{"formula": "elementary step HCOOH* → HCOO* + H* on O-covered Ru(0001) with 5.9 preadsorbed O atoms per nm²", "case": "cell cross-section 1.02 nm^2", "xc": "harmonic transition-state theory on optB88-vdW//rev-vdW-DF2", "remark": "the same calculation in rev-vdW-DF2 missed its lab check on clean surfaces' barriers", "log10 of the forward rate constant in s⁻¹ (200 °C)": 8.8, "log10 of the forward rate constant in s⁻¹ (300 °C)": 9.6, "log10 of the forward rate constant in s⁻¹ (400 °C)": 10.1, "log10 of the backward rate constant in s⁻¹ (300 °C, per site at unit coverages)": 5.8}
{"formula": "*IrF6 + *B → *IrF5 + *BF on Ir(100)", "xc": "harmonic transition-state theory on r²SCAN+rVV10//rev-vdW-DF2", "remark": "the same calculation in rev-vdW-DF2 missed its lab check on barriers", "log10 of the forward rate constant in s⁻¹ (200 °C, per site at unit coverages)": 4.5, "log10 of the forward rate constant in s⁻¹ (300 °C, per site at unit coverages)": 5.8, "log10 of the forward rate constant in s⁻¹ (400 °C, per site at unit coverages)": 6.7, "log10 of the backward rate constant in s⁻¹ (300 °C, per site at unit coverages)": -18.3}
{"formula": "elementary step BH3* → BH2* + H* on Cl-covered Rh(211) with 5.6 preadsorbed Cl atoms per nm²", "case": "cell cross-section 1.07 nm^2", "xc": "harmonic transition-state theory on rev-vdW-DF2", "remark": "this method missed its lab check on clean surfaces' barriers", "log10 of the forward rate constant in s⁻¹ (200 °C)": 11.8, "log10 of the forward rate constant in s⁻¹ (300 °C)": 12.1, "log10 of the forward rate constant in s⁻¹ (400 °C)": 12.3, "log10 of the backward rate constant in s⁻¹ (300 °C, per site at unit coverages)": 8.2}
{"formula": "HCHO* → HCO* + H* on Cp-precovered Mo(110) (2.3 Cp/nm²)", "case": "cell cross-section 1.75 nm^2", "xc": "harmonic transition-state theory on optB88-vdW//rev-vdW-DF2", "remark": "the same calculation in rev-vdW-DF2 missed its lab check on clean surfaces' barriers", "log10 of the forward rate constant in s⁻¹ (200 °C)": 10.2, "log10 of the forward rate constant in s⁻¹ (300 °C)": 10.7, "log10 of the forward rate constant in s⁻¹ (400 °C)": 11.1, "log10 of the backward rate constant in s⁻¹ (300 °C, per site at unit coverages)": 6.6}